{"compound": "amorphous In-Ga oxide (In:Ga = 2:1)", "system": "O atom (neighbours In at 2.09 Å (which has 6 O), In at 2.19 Å (6 O), In at 2.20 Å (6 O), In at 2.30 Å (5 O); 2.88 Å from the defect) at an O vacancy (charge +2; the missing O was bonded to 4 In; nearest metals In at 1.8 Å, In at 2.3 Å, In at 2.5 Å, In at 2.8 Å and Ga at 3.5 Å)", "method": "LAK ΔSCF on r²SCAN geometries", "remark": "not checked against measurements; a learned potential made the glass; includes a lasting rearrangement of the glass; without the cell's charged background, about 0.2 eV higher per unit of positive charge", "ΔEB(O 1s) with respect to the pristine-film O average [eV]": 0.26}
{"compound": "zirconium orthosilicate (ZrSiO4)", "space_group": "I41/amd", "system": "hydrogen interstitial defect adjacent to a phosphorus atom occupying a silicon lattice site, charge -2, atom: O with 1 P at 1.81 Å and 2 Zr at 2.05 Å, 1.8 Å from the defect", "method": "r²SCAN ΔSCF", "remark": "such values missed their lab check", "O 1s core-level shift (CLS) referenced to the ideal bulk crystal [eV]": -1.65, "initial-state term of ΔEB(O 1s) (defective minus perfect crystal) [eV]": -1.13, "core-hole screening component of the oxygen 1s XPS chemical shift vs. the defect-free crystal [eV]": -0.52}
{"compound": "a-Al2O3 on a-InGaZnO4", "system": "O atom (bonded to 3 Al at 1.77 to 1.98 Å; 2.1 Å from the defect's centre; 4.7 Å into the amorphous Al2O3 from the interface) at an O vacancy (charge +2; 4.3 Å into the amorphous Al2O3 from the interface) in a stack", "method": "r²SCAN ΔSCF on HSE06 geometries", "remark": "atoms' shifts narrowly missed their lab check; one small model of the interface; includes a wider rearrangement of the stack", "O 1s XPS peak shift toward higher binding energy from the average position inside the amorphous Al2O3 before the defect is introduced [eV]": 0.40}
{"compound": "amorphous indium gallium zinc oxide with an atomic ratio of In:Ga:Zn = 4:1:1", "system": "O atom (neighbours Ga at 1.83 Å (which has 4 O), Zn at 2.02 Å (4 O), In at 2.09 Å (5 O); 2.58 Å from the defect) at an O vacancy (charge +2; the missing O was bonded to 2 In, 1 Ga and 1 Zn; nearest metals Zn at 2.2 Å, Ga at 2.3 Å, In at 2.5 Å, In at 2.5 Å and Ga at 3.2 Å)", "method": "r²SCAN ΔSCF", "remark": "not checked against measurements; a learned potential made the glass; includes a lasting rearrangement of the glass; without the cell's charged background, about 0.2 eV higher per unit of positive charge", "ΔEB(O 1s) with respect to the pristine-film O average [eV]": 0.40}
{"compound": "Pt(111)/a-HfO2/Pt(111)", "system": "O atom (bonded to 3 Hf at 2.00 to 2.15 Å; 2.8 Å from the defect's centre; 3.1 Å into the amorphous HfO2 from the electrode's outer plane) at interstitial N (0.9 Å outside the electrode's outer plane) in a stack", "method": "LAK ΔSCF on r²SCAN geometries", "remark": "atoms' shifts narrowly missed their lab check; one small model of the interface; the stack has a lower, rebuilt form", "O 1s binding energy shift with respect to the same atom without the defect [eV]": -0.02}
{"compound": "amorphous In-Zn oxide (In:Zn = 1:3)", "system": "O atom (neighbours Zn at 1.91 Å (which has 4 O), Zn at 1.93 Å (4 O), Zn at 1.97 Å (4 O), In at 2.27 Å (6 O); 3.56 Å from the defect) at an O vacancy holding one H (charge +1; as H on metal; the missing O was bonded to 1 In and 3 Zn; nearest metals In at 1.8 Å, Zn at 2.1 Å, Zn at 2.2 Å, Zn at 2.2 Å and In at 3.3 Å)", "method": "LAK ΔSCF on r²SCAN geometries", "remark": "not checked against measurements; a learned potential made the glass; without the cell's charged background, about 0.2 eV higher per unit of positive charge", "ΔEB(O 1s) with respect to the pristine-film O average [eV]": -0.27}
{"compound": "a-HfO2 on a-InGaZn4O7", "system": "O atom (bonded to 1 H at 0.97 Å and 2 Hf at 2.13 to 2.18 Å; bonded to the added H; 4.4 Å into the amorphous HfO2 from the interface) at an O vacancy with added H (charge +3; 5.1 Å into the amorphous HfO2 from the interface) in a stack", "method": "PBEsol ΔSCF on HSE06 geometries", "remark": "atoms' shifts narrowly missed their lab check; one small model of the interface; includes a wider rearrangement of the stack; atoms move off their sites; the passivant doesn't stay bonded at the defect; the defect has rebonded away from its first site", "O 1s binding energy shift with respect to the same atom without the defect [eV]": 2.30, "initial-state component of the O 1s CLS vs. the same atom in the defect-free cell [eV]": 1.45, "final-state component of the O 1s CLS vs. the same atom in the defect-free cell [eV]": 0.85}
{"compound": "SiO2 on strained Si0.75Ge0.25(110) lattice-matched in plane to Si", "system": "O atom (bonded to 1 H at 0.97 Å and 2 Si at 1.74 to 1.87 Å; bonded to the added H; 1.0 Å into the amorphous SiO2 from the interface) at interstitial H (charge +1; 1.2 Å into the amorphous SiO2 from the interface) in a stack", "method": "HSE06 ΔSCF", "remark": "atoms' shifts narrowly missed their lab check; one small model of the interface", "O 1s XPS peak shift toward higher binding energy from the average position inside the amorphous SiO2 before the defect is introduced [eV]": 2.39}
{"compound": "NH2/NH-terminated a-Si3N4 (4.3 NH2 nm⁻², 4.3 NH nm⁻²)", "system": "O atom (in a molecule with no bond to the surface; bonded to C; accepting an H bond from N) of intact adsorbed acetic acid, surface coverage 0.86 nm⁻²", "method": "r²SCAN ΔSCF on r²SCAN+rVV10 geometries", "remark": "not checked against measurements; one small patch, and a learned potential made the glass; the surface is metastable, as it has a lower form", "chemical shift ΔEb of the oxygen 1s binding energy relative to oxygen bonded to carbon in AcOH vapour [eV]": -2.27, "initial-state contribution to the O 1s core-level shift relative to O bonded to C in gas-phase AcOH [eV]": -0.83, "electronic relaxation part of the oxygen 1s XPS shift, referenced to O attached to C in AcOH vapour [eV]": -1.44}
{"compound": "Ga-Zn-O in the amorphous phase (Ga:Zn at. ratio 2:1)", "system": "O atom (neighbours Ga at 1.79 Å (which has 4 O), Ga at 1.88 Å (4 O), Ga at 1.98 Å (3 O); 3.05 Å from the defect) at an O vacancy holding one H (charge -1; as H on metal; the missing O was bonded to 3 Ga; nearest metals Ga at 1.5 Å, Ga at 1.7 Å, Ga at 2.1 Å, Zn at 3.6 Å and Ga at 3.6 Å)", "method": "HSE06 ΔSCF on r²SCAN geometries", "remark": "not checked against measurements; a learned potential made the glass; metals trap two of the electrons; without the cell's charged background, about 0.2 eV higher per unit of positive charge", "ΔEB(O 1s) with respect to the pristine-film O average [eV]": -0.15}
{"compound": "HfO2 (monoclinic, (001) orientation) on SiO2 (amorphous)", "system": "O atom (bonded to 4 Hf at 2.12 to 2.31 Å; 2.5 Å from the defect's centre; 5.2 Å into the monoclinic HfO2 from the interface) at an O vacancy (charge 0; 5.9 Å into the monoclinic HfO2 from the interface) in a stack", "method": "HSE06 ΔSCF", "remark": "atoms' shifts narrowly missed their lab check; one small model of the interface", "O 1s binding energy shift with respect to the same atom without the defect [eV]": 0.07}
{"compound": "o-phase Hf0.5Zr0.5O2(100) on an amorphous SiO2 layer", "system": "O atom (bonded to 1 Si at 1.70 Å, 1 Hf at 2.11 Å and 1 Zr at 2.24 Å; 2.4 Å from the defect's centre; 0.4 Å into the orthorhombic Hf0.5Zr0.5O2 from the interface) at an O vacancy with 2 La in place of Zr and Hf beside it (charge 0; 0.8 Å into the orthorhombic Hf0.5Zr0.5O2 from the interface) in a stack", "method": "r²SCAN ΔSCF on HSE06 geometries", "remark": "atoms' shifts narrowly missed their lab check; one small model of the interface; the alloy is an ordered stand-in", "O 1s binding-energy shift relative to the defect-free orthorhombic Hf0.5Zr0.5O2 mean line [eV]": 1.15}
{"compound": "amorphous Al2O3 on amorphous InGaZn4O7", "system": "O atom (bonded to 1 H at 0.97 Å, 3 Zn at 2.07 to 2.27 Å and 1 In at 2.39 Å; bonded to the added H; 7.0 Å into the amorphous InGaZn4O7 from the interface) at N on O's site with added H (charge +5; spin moment 1 μB; 6.7 Å into the amorphous InGaZn4O7 from the interface) in a stack", "method": "r²SCAN ΔSCF on HSE06 geometries", "remark": "atoms' shifts narrowly missed their lab check; one small model of the interface; the mean of any spin-split line; includes a wider rearrangement of the stack; an unsure alignment; atoms move off their sites", "O 1s XPS peak shift toward higher binding energy from the average position inside the amorphous InGaZn4O7 before the defect is introduced [eV]": 2.11}
{"compound": "α-cristobalite SiO2(101) with 4.9 Q³ silanols/nm²", "system": "O atom (bonded to C and Ti; one of 4 alike) of intact adsorbed Ti(OEt)4, surface coverage 0.61 nm⁻²", "method": "r²SCAN ΔSCF on r²SCAN+rVV10 geometries", "remark": "not checked against measurements", "core-level O 1s binding-energy shift (relative to O bonded to C and Ti in gaseous Ti(OEt)4) [eV]": 0.06, "initial-state part of the O 1s shift (relative to O bonded to C and Ti in gaseous Ti(OEt)4) [eV]": 0.65}
{"compound": "Al2O3 (amorphous) on In2O3(001) (bixbyite)", "system": "O atom (bonded to 2 Al at 1.84 to 1.96 Å and 1 In at 2.21 Å; 2.0 Å from the defect's centre; 0.5 Å into the amorphous Al2O3 from the interface) at an O vacancy (charge 0; 0.1 Å into the amorphous Al2O3 from the interface) in a stack", "method": "PBEsol ΔSCF on HSE06 geometries", "remark": "atoms' shifts narrowly missed their lab check; one small model of the interface; includes a wider rearrangement of the stack", "O 1s binding energy shift with respect to the same atom without the defect [eV]": 0.79, "initial-state component of the O 1s CLS vs. the same atom in the defect-free cell [eV]": 0.97, "final-state component of the O 1s CLS vs. the same atom in the defect-free cell [eV]": -0.18}
{"compound": "HfZrO4", "space_group": "Pc", "system": "C on O's site next to La on Hf's site, polar orthorhombic phase, Hf and Zr in alternate (001) planes, charge +1, on the O site with 2 Hf at 2.12 to 2.24 Å and 2 Zr at 2.15 to 2.26 Å, atom: O with 1 C at 1.50 Å, 2 Zr at 2.18 to 2.32 Å and 2 Hf at 2.30 to 2.76 Å, 1.5 Å from the defect", "method": "PBEsol ΔSCF on r²SCAN geometries", "remark": "such values missed their lab check", "ΔEB(O 1s) relative to the same site in the perfect lattice [eV]": 1.64, "O 1s XPS chemical shift vs. the mean of all oxygen sites in the defect-free crystal [eV]": 1.87}
{"compound": "a-SiO2 on a-InGaZnO4 (model 2)", "system": "O atom (bonded to 2 Si at 1.61 to 1.62 Å with an angle of 142°; 2.9 Å from the defect's centre; 2.4 Å into the amorphous SiO2 from the interface) at an O vacancy with added Cl (charge +1; 0.4 Å into the amorphous SiO2 from the interface) in a stack", "method": "HSE06 ΔSCF", "remark": "atoms' shifts narrowly missed their lab check; one small model of the interface; includes a wider rearrangement of the stack; includes this model's interface dipole", "O 1s XPS peak shift toward higher binding energy from the average position inside the amorphous InGaZnO4 before the defect is introduced [eV]": 2.32}
{"compound": "monoclinic hafnium dioxide", "system": "strontium atom occupying a hafnium lattice site adjacent to a sulfur atom occupying an oxygen lattice site, charge +2, on the O site with 3 Hf at 2.04 to 2.14 Å, atom: O with 1 S at 1.65 Å, 2 Hf at 2.10 to 2.39 Å and 1 Sr at 2.44 Å, 1.6 Å from the defect", "method": "r²SCAN ΔSCF", "remark": "such values missed their lab check", "ΔEB(O 1s) relative to the same site in the perfect lattice [eV]": 2.36, "O 1s XPS chemical shift vs. the mean of all oxygen sites in the defect-free crystal [eV]": 2.12, "O 1s initial-state CLS vs. the equivalent site in defect-free bulk [eV]": 2.41, "final-state relaxation contribution to the O 1s BE shift from the perfect-lattice value at the same site [eV]": -0.05}
{"compound": "Mo(110)-(2×1) with 0.5 ML of O in threefold hollow sites", "system": "O atom (in C3H7O; bonded to C, and to 3 Mo of the surface) of reacted Ti(OiPr)4 (split into C9H21O3Ti (on Mo and O) and C3H7O (on Mo)), surface coverage 0.55 nm⁻²", "method": "RPBE ΔSCF on r²SCAN+rVV10 geometries", "remark": "not checked against measurements; other products may be lower", "core-level O 1s binding-energy shift (relative to O bonded to C and Ti in gaseous Ti(OiPr)4, after adding the adsorbate-free surface's work function) [eV]": 0.56}
{"compound": "amorphous Ga2O3", "system": "O atom (neighbours Ga at 1.88 Å (which has 4 O), Ga at 1.93 Å (4 O), Ga at 1.94 Å (5 O); 2.36 Å from the defect) at an O vacancy (charge 0; the missing O was bonded to 3 Ga; nearest metals Ga at 1.5 Å, Ga at 1.6 Å, Ga at 2.1 Å, Ga at 3.2 Å and Ga at 3.4 Å)", "method": "LAK ΔSCF on r²SCAN geometries", "remark": "not checked against measurements; a learned potential made the glass", "ΔEB(O 1s) with respect to the pristine-film O average [eV]": 0.17}
{"compound": "amorphous In-Zn oxide (In:Zn = 1:1)", "system": "O atom (neighbours Zn at 1.90 Å (which has 4 O), Zn at 1.97 Å (4 O), Zn at 2.01 Å (4 O), In at 2.07 Å (5 O); 2.3 Å from the defect) at an O vacancy (charge +2; the missing O was bonded to 2 In and 2 Zn; nearest metals In at 2.2 Å, Zn at 2.3 Å, Zn at 2.5 Å, In at 2.7 Å and Zn at 2.9 Å)", "method": "HSE06 ΔSCF on r²SCAN geometries", "remark": "not checked against measurements; a learned potential made the glass; includes a lasting rearrangement of the glass; without the cell's charged background, about 0.2 eV higher per unit of positive charge", "ΔEB(O 1s) with respect to the pristine-film O average [eV]": 0.41}
{"compound": "amorphous Ga-Zn oxide (Ga:Zn = 1:2)", "system": "O atom (neighbours Ga at 1.81 Å (which has 4 O), Ga at 1.83 Å (4 O), Zn at 2.01 Å (4 O)), defect-free, quenched sample 3", "method": "LAK ΔSCF on r²SCAN geometries", "remark": "not checked against measurements; a learned potential made the glass", "ΔEB(O 1s) with respect to the pristine-film O average [eV]": 0.09}
{"compound": "rutile (titania)", "system": "gold atom occupying a titanium lattice site, charge -3, atom: O with 2 Ti at 1.86 Å and 1 Au at 2.09 Å, 2.1 Å from the defect", "method": "r²SCAN ΔSCF", "remark": "such values missed their lab check", "O 1s core-level shift (CLS) referenced to the ideal bulk crystal [eV]": 0.31, "initial-state term of ΔEB(O 1s) (defective minus perfect crystal) [eV]": 0.38, "core-hole screening component of the oxygen 1s XPS chemical shift vs. the defect-free crystal [eV]": -0.07}
{"compound": "4H-SiC with SiO2 films on its polar faces", "system": "O atom (bonded to 2 Si at 1.63 to 1.66 Å with an angle of 164°; 3.5 Å from the defect's centre; 1.0 Å into the amorphous SiO2 from the interface at the Si face (0001) of 4H-SiC) at an O vacancy with added F (charge 0; spin moment 1 μB; 1.0 Å into the amorphous SiO2 from the interface at the Si face (0001) of 4H-SiC) in a stack", "method": "r²SCAN ΔSCF on HSE06 geometries", "remark": "atoms' shifts narrowly missed their lab check; one small model of the interface; the mean of any spin-split line", "O 1s binding energy shift with respect to the same atom without the defect [eV]": 0.05}
{"compound": "a-HfO2 on a-InGaZnO4", "system": "O atom (bonded to 1 In at 2.07 Å, 1 Hf at 2.07 Å and 2 Zn at 2.18 to 2.25 Å; bonded to the added Hf; 2.5 Å into the amorphous InGaZnO4 from the interface) at Hf on Ga's site with added H (charge +2; 2.3 Å into the amorphous InGaZnO4 from the interface) in a stack", "method": "PBEsol ΔSCF on HSE06 geometries", "remark": "atoms' shifts narrowly missed their lab check; one small model of the interface; includes a wider rearrangement of the stack", "O 1s XPS peak shift toward higher binding energy from the average position inside the amorphous InGaZnO4 before the defect is introduced [eV]": 0.06, "initial-state O 1s CLS vs. the mean line of the defect-free a-InGaZnO4 interior [eV]": 0.16, "O 1s final-state shift, referenced to the mean peak position in the interior of the pristine amorphous InGaZnO4 [eV]": -0.10}
{"compound": "monoclinic HfO2(001) film with Ti3AlC(001) top and bottom electrodes", "system": "O atom (bonded to 1 Al at 1.86 Å and 2 Hf at 2.03 to 2.08 Å; 3.1 Å from the defect's centre; 2.0 Å into the monoclinic HfO2(001) from the electrode's outer plane) at Si on Ti's site (in the electrode's outer plane) in a stack", "method": "LAK ΔSCF on r²SCAN geometries", "remark": "atoms' shifts narrowly missed their lab check; one small model of the interface; atoms move off their sites; the stack's own moments are left out", "O 1s binding energy shift with respect to the same atom without the defect [eV]": 0.10}
{"compound": "bare (111)-oriented platinum surface", "system": "O atom (bonded to C; O-C 1.14 Å; one of 3 alike) of intact adsorbed Mo(CO)6, surface coverage 0.94 nm⁻²", "method": "PBEsol ΔSCF on r²SCAN+rVV10 geometries", "remark": "not checked against measurements; at best metastable, as a reacted form is lower; a charge-transfer final state, so the main line may lie higher", "O 1s XPS chemical shift (work function of the adsorbate-free surface added) from O bound to C in gas-phase molybdenum hexacarbonyl [eV]": -1.60}
{"compound": "Hf0.5Zr0.5O2-on-SiO2 dielectric stack on the (001) surface of silicon", "system": "O atom (bonded to 1 Hf at 1.93 Å and 1 Zr at 1.99 Å with an angle of 102°; 2.4 Å from the defect's centre; 0.2 Å into the amorphous SiO2 from the SiO2/Hf0.5Zr0.5O2 interface nearest the channel's lower face) at interstitial H (charge -1; 2.2 Å into the amorphous SiO2 from the SiO2/Hf0.5Zr0.5O2 interface nearest the channel's lower face) in a stack", "method": "HSE06 ΔSCF", "remark": "atoms' shifts narrowly missed their lab check; one small model of the interface", "O 1s binding energy shift with respect to the same atom without the defect [eV]": -2.18}
{"compound": "amorphous In-Ga-Zn oxide (In:Ga:Zn = 3:2:1)", "system": "O atom (neighbours Ga at 1.89 Å (which has 4 O), In at 2.25 Å (5 O), In at 2.35 Å (6 O), In at 2.36 Å (5 O); 2.48 Å from the defect) at an O vacancy holding one H (charge +1; as H on metal; the missing O was bonded to 4 In; nearest metals In at 2.0 Å, In at 2.2 Å, In at 2.2 Å, In at 2.3 Å and Ga at 3.3 Å)", "method": "HSE06 ΔSCF on r²SCAN geometries", "remark": "not checked against measurements; a learned potential made the glass; without the cell's charged background, about 0.2 eV higher per unit of positive charge", "ΔEB(O 1s) with respect to the pristine-film O average [eV]": -0.11}
{"compound": "amorphous indium gallium zinc oxide with an atomic ratio of In:Ga:Zn = 3:1:1", "system": "O atom (neighbours Ga at 1.90 Å (which has 4 O), In at 2.15 Å (5 O), In at 2.32 Å (6 O), In at 2.32 Å (6 O); 2.04 Å from the defect) at an O vacancy (charge +2; the missing O was bonded to 2 In and 1 Ga; nearest metals Ga at 1.8 Å, In at 2.0 Å, In at 2.5 Å, In at 3.4 Å and Zn at 3.5 Å)", "method": "LAK ΔSCF on r²SCAN geometries", "remark": "not checked against measurements; a learned potential made the glass; includes a lasting rearrangement of the glass; without the cell's charged background, about 0.2 eV higher per unit of positive charge", "ΔEB(O 1s) with respect to the pristine-film O average [eV]": 0.71}
{"compound": "amorphous indium gallium zinc oxide with an atomic ratio of In:Ga:Zn = 2:3:1", "system": "O atom (neighbours Ga at 1.86 Å (which has 5 O), Ga at 1.87 Å (4 O), Ga at 1.93 Å (5 O)), sample 4, generated by quenching, no defect introduced", "method": "HSE06 ΔSCF on r²SCAN geometries", "remark": "not checked against measurements; a learned potential made the glass", "ΔEB(O 1s) with respect to the pristine-film O average [eV]": 0.91}
{"compound": "Hf0.5Zr0.5O2 (orthorhombic) between two W(001) contacts", "system": "O atom (bonded to 2 Zr at 2.13 to 2.31 Å and 2 Hf at 2.17 to 2.30 Å; 3.5 Å from the defect's centre; 4.1 Å into the orthorhombic Hf0.5Zr0.5O2 from the electrode's outer plane that the polarization points away from) at interstitial H (1.5 Å into the orthorhombic Hf0.5Zr0.5O2 from the electrode's outer plane that the polarization points away from) in a stack", "method": "LAK ΔSCF on r²SCAN geometries", "remark": "atoms' shifts narrowly missed their lab check; one small model of the interface; the shift's zero is unsure by a few tenths of an eV", "ΔBE O 1s vs. the mean reference line at 3 to 5.5 Å from the metal in pristine o-Hf0.5Zr0.5O2 [eV]": -0.11}